[r2SCAN] MoMn2Ga(110) surface (space group No. 123), d_slab = 4.2 Å (remark: doubtful): net moment = 1.31 μB per atom